First-principles data

With DFT-r2SCAN, we obtain for trigonal Hg2Be2SeTe3 (space group #156) ((10-10) biaxial strain, ε = +1.6%) a unit-cell parameter c of 14.46 angstrom, a ρ_calc of 6.551 g/cm3, a mean NN distance of 2.544 angstrom, a minimum first-shell distance around Be of 2.452 angstrom, a longest Be–X distance (X = first-shell neighbor) of 2.578 angstrom and a strain component in the direction normal to (10-10) of -1.422 %.
Calculations on Ti5Cu7 (space group P-3m1) with DFT-PBEsol yield a ρ_calc of 6.975 g/cm3, a mean NN distance of 2.499 angstrom, a lattice parameter a of 4.837 angstrom, a unit-cell parameter c of 8.039 angstrom and an average distance from the Cu site to its first coordination shell of 2.630 angstrom.